PBEsol on HSE06 geometries run on Si (silicon), complex of sulfur at a substitutional site and a nickel interstitial, charge +1, spin 1/2, about C1 symmetry, nucleus: Ni with 1 S at 2.22 Å and 5 Si at 2.28 to 2.57 Å, part of the defect and with the most spin (remark: transition-metal guests' couplings missed their lab check; much of the isotropic part may be the PAW potential's error; the orbital term is left out, and may be large) finished: isotropic ⁶¹Ni hyperfine coupling a = -127 MHz